Simulation summary

crystal & case & theory & remark & result \\
\hline
hydroxylated (101) surface of α-cristobalite SiO₂ with 4.9 single silanol groups nm⁻² & etch step (*NH)3SiF + H(g) → (*NH)2SiF• + *NH2 (H• breaking the Si-N back bond, from the N side; NH in place of three of the site's O neighbours), 1.63 nm² supercell & RPBE//r2SCAN+rVV10 & not checked against measurements & adsorption energy E_ads prior to reaction, with negative values for exothermic adsorption 0.09 eV; reaction energy with the separated reactants as the zero of energy 0.37 eV \\
Si(111) whose top-layer Si atoms each carry one F & etch step (*Si)3Si• + XeF2(g) → (*Si)3SiF + XeF(g) (the dangling bond taking F from XeF2), 1.15 nm² supercell & rev-vdW-DF2//r2SCAN+rVV10 & not checked against measurements & adsorption energy E_ads prior to reaction, with negative values for exothermic adsorption -0.17 eV; reaction energy from the separated reactants to the separated products -2.90 eV; E(adsorbed products) − E(separated reactants) -2.99 eV; E_des of the gaseous product 0.08 eV \\